Computed values

K2RhO2F [P-3m1] by SOGGA11 => low-frequency dielectric constant 12.2
CsK3Ag2Sb2 [Pm] by DFT (PBEsol) (remark: doubtful) => low-frequency dielectric constant 12.5
wurtzite ZnTe, +2.4% (10-10) biaxial strain by DFT (PBEsol) (remark: doubtful) => low-frequency dielectric constant 11.6; vs experiment: unstrained ZnTe (cubic, F-43m): static permittivity 10 (unclamped)
Sr2SbBr [R-3m] by DFT (PBEsol) (remark: doubtful) => low-frequency dielectric constant 15.0
Cd2AlPO2 [Cmc2_1] by r²SCAN+D3(BJ) (remark: doubtful) => low-frequency dielectric constant 11.3
SrCaTi2N4 [P4mm] by DFT (PBEsol) (remark: doubtful) => low-frequency dielectric constant 33.7
rock-salt SrO [Fm-3m], +2.4% biaxial strain in (110), no Poisson relaxation by DFT (PBEsol) => low-frequency dielectric constant 23.8; vs experiment: unstrained SrO (Fm-3m): static permittivity 13.3 (273 K, at 2 MHz)
SiC3N4 [Pm] by DFT (r2SCAN) => low-frequency dielectric constant 7.5
Au2HPS4 [P1] by r²SCAN+D3(BJ) => low-frequency dielectric constant 6.7
Be2PN3 [Cmc2_1], P = 5 GPa by DFT (r2SCAN) => low-frequency dielectric constant 8.5
HfSn3O8 [P2] by DFT (PBEsol) => low-frequency dielectric constant 15.0
Sr3SbBr3 [Pm-3m] by SG4 => low-frequency dielectric constant 11.2
Cs2Ca2PAs [P4mm] by DFT (r2SCAN) => low-frequency dielectric constant 11.4
YWN3 [P21/m] by DFT (r2SCAN) => low-frequency dielectric constant 19.1
LaOH [F-43m] by DFT (r2SCAN) => low-frequency dielectric constant 17.4
RbBe2F5 [C2], under +3% shear between [010] and [100] by DFT (r2SCAN) => low-frequency dielectric constant 4.5